NaBiSe2 (R-3m) by r2SCAN+rVV10 shifted to the HSE06 gap → calculated offset of the absorption onset above the band gap 0.45 eV, direct absorption edge (α = 10 μm⁻¹) 2.42 eV, 589 nm absorption coefficient due to k-conserving transitions 0.87 per μm, ideal solar cell efficiency η (thickness L = 0.5 μm, direct absorption) 17.5 %
tetragonal Zn2PuNdSb2O2 (P4mm) by r2SCAN shifted to the HSE06 gap (remark: 4f levels left out) → calculated offset of the absorption onset above the band gap 0.03 eV, direct absorption edge (α = 10 μm⁻¹) 2.42 eV, 589 nm absorption coefficient due to k-conserving transitions 6.8 per μm, ideal solar cell efficiency η (thickness L = 0.5 μm, direct absorption) 23.6 %